Computed values

We ran r2SCAN on PdPt<sub>2</sub>Zn<sub>3</sub> in P4/mmm, No. 123 and found that its electron–phonon mass-enhancement parameter λ is 0.16, its percentage of the electron-phonon coupling constant λ from the three lowest branches is 38 %, its critical temperature for superconductivity is 0.00 K, its anisotropic superconducting transition temperature is 0.00 K, its renormalized Sommerfeld coefficient γ<sub>0</sub>(1 + λ<sub>ep</sub>) is 3.3 mJ/(K² mol of formula units) and its Fermi-level density of states g(E<sub>F</sub>) summed over spin is 0.20 per eV per atom.
When electrons in Ca4OCl6 in P63mc is calculated with r2SCAN + SOC, the Seebeck coefficient (1e+18 cm⁻³ doping, 600 K) is -766 uV/K, the Seebeck coefficient (1e+19 cm⁻³ doping, 600 K) is -567 uV/K, the Seebeck coefficient (1e+20 cm⁻³ doping, 600 K) is -369 uV/K and the Seebeck coefficient (1e+21 cm⁻³ doping, 600 K) is -174 uV/K.